Simulation summary

We ran LAK on r²SCAN geometries on InP (F-43m) with 6.25% of the In atoms replaced by Al (1.2×10²¹ cm⁻³) (neutral dopants in a periodic supercell, lattice constants fixed at the undoped r2SCAN+rVV10 values, without SOC) (remark: not checked against measurements) and found that its number of delocalized host-band carriers per dopant atom is 0.00.
We ran TASK on r²SCAN geometries on AlSb (F-43m) with C on 3.12% of the Al sites (5.4×10²⁰ cm⁻³) (periodic array of neutral dopants, at the undoped r2SCAN+rVV10 lattice, no spin-orbit coupling) (remark: not checked against measurements; one dopant per cell can't show mixed charge states) and found that its number of delocalized host-band carriers per dopant atom is 0.00.
We ran r2SCAN on 4H-SiC (P63mc) doped with 3.8×10²⁰ cm⁻³ Al (0.781% of the C sublattice) (r2SCAN cell dimensions of the dopant-free crystal, periodic neutral dopants, k site 4-fold coordinated by Si, local point group 3m, spin-orbit effects excluded) (remark: not checked against measurements; another form is close in energy, and other methods may prefer it; one dopant per cell can't show mixed charge states) and found that its number of delocalized host-band carriers per dopant atom is 0.00.
We ran LAK on r²SCAN geometries on InP (F-43m) with 6.25% of the P atoms replaced by N (1.2×10²¹ cm⁻³) (neutral dopants in a periodic supercell, lattice constants fixed at the undoped r2SCAN+rVV10 values, without SOC) (remark: not checked against measurements) and found that its number of delocalized host-band carriers per dopant atom is 0.00.